With transition-state theory on rev-vdW-DF2//r²SCAN+rVV10, we obtain for p-toluidine adsorbed on clean Ru(0001) surface (supercell area 1.01 nm², p_gas = 10 Pa) (remark: this method missed its lab check on desorption) a log10 of the equilibrium fractional coverage by the intact molecule at 250 °C, ignoring reactions of 0.0. Calculations on wurtzite GaN alloyed with Y at 8.33% of the cation sites (film orientation (0001), +2% biaxial strain, single quasi-random Ga44Y4N48 supercell, lowest unconstrained path located for switching 48 formula units) with HSE06 on r²SCAN+rVV10 geometries yield a theoretical band gap (at the transition state) of 2.74 eV. With r2SCAN, we obtain for a hydroxyl's H at interstitial H (charge -1; with two electrons trapped on metals) in amorphous indium-zinc oxide (2:1 In:Zn) (remark: such values missed their lab check, which had only other elements; a learned potential made the glass; most sites may ionize in a larger cell; some sites aren't minima in HSE06; most sites include a lasting rearrangement of the glass; most sites are probably less stable than at charge +1) an absolute ²H quadrupole coupling constant C_Q, averaged over 8 sites of 0.243 MHz, a ²H C_Q magnitude (min. of 8 sites) of 0.196 MHz, a largest ²H NMR quadrupolar coupling magnitude C_Q in a set of 8 sites of 0.292 MHz and a SD (1σ) of abs(C_Q) for ²H over 8 sites of 0.031 MHz. With RPBE//rev-vdW-DF2, we obtain for CH3Br* on the N-terminated ε-TaN(10-11) surface (remark: the same calculation in rev-vdW-DF2 missed its lab check) an adsorption energy E_ads (negative = bound) of -0.58 eV and a ΔEf (vs. CH4(g), HBr(g), H2(g)) of 0.26 eV. With PBE0-D3(BJ)//ωB97X-D3(BJ), we obtain for the vapor-phase elimination of atomic Cl from TaH2Cl to give TaH2 (remark: not checked against measurements; a ground state's spin is unsure) a bond strength (BDE, 0 K) of 5.19 eV. Calculations on wurtzite GaN co-doped with Be (16.7% of cation sites) and Sn (16.7% of cation sites) (cell and ions relaxed to zero stress, one Ga32Be8Sn8N48 SQS cell, single ferroelectric domain) with PBEsol (remark: the same calculation in r2SCAN+rVV10 missed its lab check) yield a d33 of 3.5 pm/V, a d31 of -1.7 pm/V, a d15 of -3.3 pm/V and a clamped-film piezoelectric coefficient d33,f along c of 2.52 pm/V. With HSE06 on r²SCAN geometries, we obtain for diamond-cubic Ge (Fd-3m) with 3.12% of its atoms replaced by Al (1.4×10²¹ cm⁻³) (periodic arrangement of neutral dopant atoms, undoped bulk r2SCAN cell dimensions, without spin-orbit coupling, E_CBM evaluated at L) (remark: not checked against measurements) a hole Fermi energy Ev − EF of the undoped host at equal hole density in the rigid-band approximation of 0.489 eV and a D(EF) for rigid bands of the pure host at matched hole density of 4.7e+21 per eV per cm³. Calculations on an O atom (bonded to 3 Ga; 2.40 Å from the defect) at an O vacancy holding one H (charge -1; as H on metal; the missing O was bonded to 3 Ga; nearest metals Ga at 1.6 Å, Ga at 1.6 Å, Ga at 2.1 Å, Ga at 3.3 Å and Ga at 3.4 Å) in amorphous Ga2O3 with r2SCAN (remark: such values missed their lab check; a learned potential made the glass; metals trap two of the electrons, and in HSE06 such forms are almost never as stable as charge +1) yield an electric quadrupole coupling constant C_Q of the O-17 nucleus of 5.88 MHz and a quadrupole asymmetry parameter η of 0.22. With r²SCAN+rVV10, we obtain for an unsupported (11-20) nanosheet of 3 cation layers taken from the wurtzite polymorph of GaN (P6_3mc) (before adsorption) (remark: this method missed its lab check) an interlayer relaxation between cation layers 1 and 2 relative to the bulk (numbered from the surface, averaged over both faces) of -10.1 %. With CCSD(T)//ωB97X-D3(BJ), we obtain for the gas-phase ion-pair formation e⁻ + AlEt2Cl → AlEt2⁺ + Cl⁻ + e⁻ (remark: not checked against measurements) a reaction threshold energy from thermochemistry at 0 K of 7.81 eV. Calculations on the gas-phase reaction BCl2(NHEt) → BCl2(NH2) + C2H4 with transition-state theory on CCSD(T)//PBE0-D3(BJ) (remark: not checked against measurements) yield a log10 of the first-order rate coefficient at the high-pressure limit, in s⁻¹, at 200 °C of -25.3, a log10 of the first-order rate coefficient at the high-pressure limit, in s⁻¹, at 300 °C of -18.5 and a log10 of the first-order rate coefficient at the high-pressure limit, in s⁻¹, at 400 °C of -13.6. Calculations on an isolated pair of neutral Ar and Zr atoms (lowest electronic state found, relative to the separate atoms) with scalar-relativistic ωB97M-V (remark: not checked against measurements) yield an E_int at R = 0.25 Å of 7845.3 eV, an E_int at R = 0.3 Å of 5155.4 eV, an E_int at R = 0.35 Å of 3596.4 eV, an E_int at R = 0.4 Å of 2546.7 eV, an E_int at R = 0.45 Å of 1809.6 eV and an E_int at R = 0.5 Å of 1324.2 eV.